DFT results

SCAN run on Al3B5N5As3 [P3m1] finished: near-Fermi-level density of states (DOS, window half-width ≈ 0.4 eV) = 0.272 states/eV per atom
r2SCAN+D3(BJ) run on Nb₂Pt₂Se₅Te₃ [P3m1, #156], at the lattice parameters of Ti₂Pt₂Se₅Te₃ (remark: doubtful: the average over energy may be far from the value at the Fermi level itself, and can even change the other way) finished: near-Fermi-level density of states (DOS, window half-width ≈ 0.4 eV) = 0.505 states/eV per atom
r²SCAN run on NiGe2 [Cmce], -1% biaxial strain in the (010) plane finished: near-Fermi-level density of states (DOS, window half-width ≈ 0.4 eV) = 0.347 states/eV per atom, mean in-plane stress σ∥ (positive = tensile) = -2.342 GPa
r2SCAN+D3(BJ) run on VPt₂S₂Se₄ [P-3m1, #164], AFM, alternating (10-10) planes finished: near-Fermi-level density of states (DOS, window half-width ≈ 0.4 eV) = 0.366 states/eV per atom, maximum site-projected spin moment = 1.479 Bohr magnetons, total energy referenced to the ferromagnetically initialised calculation = 22.09 meV per V atom
GGA-PBEsol run on V₂MoSi₅C₈ [R3m, #160] finished: near-Fermi-level density of states (DOS, window half-width ≈ 0.4 eV) = 0.376 states/eV per atom
HSE run on Y₃Lu₃Zn₂N₂ [R-3m, #166] finished: near-Fermi-level density of states (DOS, window half-width ≈ 0.4 eV) = 0.528 states/eV per atom
GGA-PBEsol run on Sc₄CSeS₂ [F222, #22] finished: near-Fermi-level density of states (DOS, window half-width ≈ 0.4 eV) = 0.353 states/eV per atom, energy per atom referenced to the I4/mmm atomic arrangement = 19.33 meV atom⁻¹
r2SCAN+rVV10 run on SnTaPt₂Se₈ [P2/m, #10] finished: near-Fermi-level density of states (DOS, window half-width ≈ 0.4 eV) = 0.245 states/eV per atom, Hill shear modulus = 20.46 GPa, aggregate Young's modulus Y (VRH) = 51.87 GPa, Poisson's ratio νH in the Hill approximation = 0.268